DFT results

Formula, Symmetry, Functional, Result
orthorhombic YCuZrS4, "Imma, No. 74", r²SCAN, gap slope with pressure -34.7 meV/GPa; calculated gap slope with log volume 2.59 eV; calculated least direct gap slope with log volume 2.59 eV; hydrostatic bulk modulus 74.6 GPa
Rb2CoSe2, Ibam, r²SCAN+rVV10, gap slope with pressure -23.5 meV/GPa; calculated gap slope with log volume 0.58 eV; calculated least direct gap slope with log volume 0.58 eV; log moment slope with log volume 0.18; hydrostatic bulk modulus 24.9 GPa